DFT results

Compound & Space group & Case & Theory & Remark & Result \\
\hline
Mo substituting for Si at the coincidence interface of tetragonal MoSi2(110) with N-terminated wurtzite AlN(000-1) & - & single antisite per 0.71 nm², domain-matched 4:9 in surface cells, rotated 0.1°, residual strain of -2.8% and -3.1% in the AlN & r²SCAN & this method missed its lab check; an idealized interface, with no sites tried inside the AlN; the conductor would break within itself first; the fracture surfaces are metastable & Rice-Wang change in the work of separation per antisite atom (negative if embrittling) (antisite atom on the MoSi2 fracture surface) -0.87 eV; change in the work of separation per area (antisite atom on the MoSi2 fracture surface) -0.20 J/m² \\
HfO$_{2}$($\bar{1}$11) (monoclinic, hydroxylated, 2.3 terminal OH nm⁻² + 2.3 bridging OH nm⁻²) & - & Cl atom (bonded to Mo; one of 2 alike) of intact adsorbed MoOCl4, θ = 0.76 nm⁻² & r2SCAN+rVV10 & partly dissociated, with a bond stretched by over 18%; a bond of the surface opens & bond length Cl-Mo 2.30 Å; height above the adsorbate-free surface's top heavy atom 3.3 Å \\
α-cristobalite SiO$_{2}$(101) with 4.9 Q³ silanols/nm² & - & C atom (in a molecule with no bond to the surface; bonded to 3 H and N; one of 2 alike) of intact adsorbed SiMe3(NMe2), θ = 0.61 nm⁻² & r2SCAN ΔSCF on r2SCAN+rVV10 geometries & not checked against measurements & core-level C 1s binding-energy shift (relative to C bonded to 3 H and N in gaseous SiMe3(NMe2)) 0.05 eV; initial-state part of the C 1s shift (relative to C bonded to 3 H and N in gaseous SiMe3(NMe2)) 0.76 eV; final-state (screening) part of the C 1s shift (relative to C bonded to 3 H and N in gaseous SiMe3(NMe2)) -0.71 eV \\
amorphous indium-gallium oxide (1:5 In:Ga) & - & O atom (of those within 4 Å) whose 1s level changes most at interstitial H (charge -1) & r²SCAN & such values missed their lab check; a learned potential made the glass; some sites include a lasting rearrangement of the glass; most sites probably have a lower form & size of the quadrupole coupling C_Q of ¹⁷O (mean over 8 sites) 5.06 MHz; size of the quadrupole coupling C_Q of ¹⁷O (lowest of 8 sites) 2.30 MHz; size of the quadrupole coupling C_Q of ¹⁷O (highest of 8 sites) 6.60 MHz; scatter (1σ) of the size of the quadrupole coupling C_Q of ¹⁷O (over 8 sites) 1.26 MHz; size of the quadrupole coupling C_Q of ¹⁷O (mean over the 4 sites where it's bonded to 3 Ga) 5.61 MHz; size of the quadrupole coupling C_Q of ¹⁷O (mean over the 3 sites where it's bonded to 1 In and 2 Ga) 5.25 MHz \\
isolated molybdenum adatom on the (0001) surface of ruthenium subjected to 3% tensile biaxial strain & - & - & r2SCAN+rVV10 & - & distance to the nearest Ru atom (at its lowest site) 2.34 Å; height above the clean surface's outermost atom (at its lowest site) 1.62 Å; Bader charge (at its lowest site) 0.50 e; magnitude of its Hirshfeld spin moment (at its lowest site) 0.01 μB; energy in the hcp hollow less that in the fcc hollow -0.482 eV \\
single gas-phase pair of neutral F and Br atoms & - & lowest electronic state found, relative to the separated-atom limit & scalar-relativistic LDA & not checked against measurements & interaction energy (0.15 Å apart) 10453.4 eV; interaction energy (0.2 Å apart) 6050.1 eV; interaction energy (0.25 Å apart) 3876.4 eV; interaction energy (0.3 Å apart) 2552.8 eV; interaction energy (0.35 Å apart) 1732.6 eV; interaction energy (0.4 Å apart) 1212.1 eV \\
InGaZnO4 & P2/m & vacancy of In next to interstitial H, Ga and Zn ordered in rows, charge -1, spin 1/2, on the In site with 6 O at a mean 2.19 Å, about Cs symmetry, nucleus: O with 1 Zn at 2.02 Å and 2 In at 2.22 to 2.23 Å, with the most spin & r2SCAN on HSE06 geometries & - & quadrupole coupling eQVzz/h of ¹⁷O -12.2 MHz; net spin on the atom (in its Voronoi cell) 0.790 electrons \\
the reaction SiH3OC(CH3)(CHC(CH3)(O))* → acac* + SiH3* on Sc/Si-terminated ScSi(010) (axes c < a < b) & - & acac: acetylacetonate & harmonic transition-state theory on r2SCAN+rVV10//rev-vdW-DF2 & the same calculation in rev-vdW-DF2 missed its lab check on barriers; the program warned about an electronic state; a lower, chelated state may have been missed; it probably has a faster way to split & log10 of the forward rate constant in s⁻¹ (200 °C) 10.4; log10 of the forward rate constant in s⁻¹ (300 °C) 10.9; log10 of the forward rate constant in s⁻¹ (400 °C) 11.3 \\